monoclinic HfTiO4 (001) (C2/m, No. 12), 13.1 Å film
functional: DFT (r2SCAN)
E_surf: 0.68 J/m2